Calculated properties

Crystal  Space group  System  Method  Remark  Result
WSSe  P-6m2  neutral Se vacancy, 24-atom cell, from the pure elements  DFT (LDA)  doubtful: it includes the strain energy of another functional's geometry  formation energy 3.0 eV
rhombohedral In2SSe  R3m  2D form, number of layers: 3  HSE06@PBE  -  calculated minimum direct band gap 1.577 eV
Hf3C2N  C2/m  (100) surface, 20.5 Å film  DFT-PBE  -  electronic DOS in a window of about ±0.2 eV centered on the Fermi energy 0.184 states/eV per atom
orthorhombic LaNbO4Pb2S2  Pmm2  -  DFT-PBE  doubtful: it includes the strain energy of another functional's geometry  formation energy from the elements -1.7 eV per atom